DFT results

Calculations on Pd<sub>Ag</sub> (9-fold site) in CaAg<sub>4</sub>Al<sub>6</sub> [P-6m2, No. 187] (1 of 12 replaced) with HSE06 hybrid DFT (remark: doubtful: it includes the strain energy of another functional's geometry) yield a substitutional energy of -2.53 eV.